crystal	space group	method	ion-clamped dielectric constant from the r2SCAN meta-GGA
Al₂O₂(O₂)	C2/m	r²SCAN, on the structure from HSE06	2.90
sodium platinum selenide (NaPt₂Se₃)	R-3m	r²SCAN, on the structure from r²SCAN+rVV10	10.69
ZnAs2	I4122	r²SCAN, on the structure from r²SCAN+rVV10	14.54
lithium copper aluminum antimonide (Li₂CuAlSb₂)	P-4m2	r²SCAN, on the structure from HSE06	14.88
MoAs2Te2	P3m1	r²SCAN, on the structure from HSE06	10.88
NaLiB₂C₂N₂H₆	P-3m1	r²SCAN, on the structure from HSE06	2.42
mercury aluminum fluoride (HgAlF₄)	C2/m	r²SCAN, on the structure from HSE06	2.40
SbAsO₃	C2/c	r²SCAN, on the structure from r²SCAN+rVV10	4.14
MgHF	C2/m	r²SCAN, on the structure from HSE06	2.03
ordered Ga₀.₅Al₀.₅GeTe	R3m	r²SCAN, on the structure from HSE06	8.75
Cs2TiW3O12	Cm	r²SCAN, on the structure from HSE06	4.75
mercury gallium fluoride (HgGaF₄)	P-1	r²SCAN, on the structure from HSE06	2.58